Computed values

Within r2SCAN-D4//ωB97X-D3(BJ), the gas-phase silylation reaction CuCl + Si2H6 → Cu(SiH3) + SiH3Cl (remark: not checked against measurements; the saddle lies below the separated products) is found to have an enthalpy of activation at 298 K (singlet pathway, from separated reactants) of -71.3 kJ mol⁻¹.
Within r2SCAN+rVV10, H2O2/h-BN (freestanding monolayer) (molecular adsorption, coverage 0.74 nm⁻²) (remark: not checked against measurements) is found to have an electronic adsorption energy ΔE_ads, exothermic negative of -0.23 eV.